Simulation summary

compound & space group & theory & remark & result \\
\hline
Sr$_{2}$MgOsO$_{6}$ & Fm$\bar{3}$m & r2SCAN & doubtful: it includes the strain energy of another functional's geometry & E$_{form}$ -2.5 eV atom⁻¹ \\
GdAg$_{6}$In$_{6}$ & C2/m & PBE+U & - & magnetization M 0.0 μB/atom \\